First-principles data

1. Al2B2P3N (space group P3m1): OFR2 density of states within about 0.2 eV of the Fermi level 0.035 states/eV per atom
2. rhombohedral Hf2IrGa3 (space group R-3m): r²SCAN density of states within about 0.2 eV of the Fermi level 0.459 states/eV per atom